Computed values

formula	theory	remark	result	measured
Fm-3m TiN(100) on P42/mnm MnF2(110)	r²SCAN+rVV10 with HSE06 band edges	this method failed a lab check: a barrier's change between two metals on one substrate	electron barrier height 1.89 eV; hole barrier height 2.92 eV	-
HfPd3 on AlN(0001)	r²SCAN with HSE06 band edges	this method failed its lab check	electron barrier height 2.80 eV; hole barrier height 2.81 eV	-
NiAl(110)/wurtzite-type AlN(10−10)	r²SCAN+rVV10 with HSE06 band edges	-	electron barrier height 3.05 eV	-
Mg on diamond(001)	r²SCAN with HSE06 band edges	this method failed its lab check	electron barrier height 4.32 eV; hole barrier height 0.98 eV	Mg on C (diamond): Schottky barrier for holes 0.94 eV ((001) face, hydrogen-terminated surface, I-V)
PdCoO2(0001)/trigonal GeO2(10-11) stack	r²SCAN+rVV10 with HSE06 band edges	this method failed a lab check: a barrier's change between two metals on one substrate	electron barrier height 1.08 eV; hole barrier height 4.35 eV	-
GaN(10-10) contacted by LaZn4	r²SCAN with HSE06 band edges	this method failed its lab check	electron barrier height 1.20 eV; hole barrier height 1.95 eV	-
Na(110) on Bi2O3(010) (bismite structure)	r²SCAN+rVV10 with HSE06 band edges	the interface didn't stay intact	electron barrier height 1.09 eV	-
PdSi on In2AsP(110)	r²SCAN with HSE06 band edges	this method failed a lab check: a barrier's change between two contacts on one III–V crystal; this method failed a lab check: a barrier's change between two nitrides or other such compounds on Si or Ge	electron barrier height 0.00 eV; hole barrier height 0.75 eV	-
a-Nb0.9Mg0.1O2.01N0.22/GaN interface	r²SCAN with hybrid band edges	a learned potential made the glass; this method failed a lab check: barrier for electrons	conduction band discontinuity (barrier for electrons) 0.626 eV	-
RuSb on ZnO(0001)	r²SCAN with HSE06 band edges	this method failed its lab check	electron barrier height -0.16 eV; hole barrier height 2.65 eV	-
Zn(0001) on Sr-ended SrHfO3(101) (orthorhombic perovskite structure)	r²SCAN+rVV10 with HSE06 band edges	-	electron barrier height 2.33 eV	-
Cu(001)/X1 oxyorthosilicate-type La2SiO5(−101)	r²SCAN+rVV10 with HSE06 band edges	-	electron barrier height 2.57 eV	-